Compound, Space group, System, Method, Average electron effective mass [m₀], lab value
tetragonal BaTiO3, No. 99, -1.5% isotropic strain within the (100) plane, revPBE, 0.61, unstrained BaTiO3 (P4mm): electron mass = 6.5 m_e